Formula, Symmetry, System, Theory, Result
Cu₄ScMg, "F4̄3m, #216", -, SevenNet-l3i5 (machine-learned potential), lowest optical phonon at the zone centre (negative if imaginary) 90.85 cm⁻¹
LuBrI2, P21/m, on the lattice of LaBrI2, PBEsol, lowest optical phonon at the zone centre (negative if imaginary) 25.97 cm⁻¹; mean electronic relative permittivity 5.494; long-wavelength refractive index (mean over directions) 2.344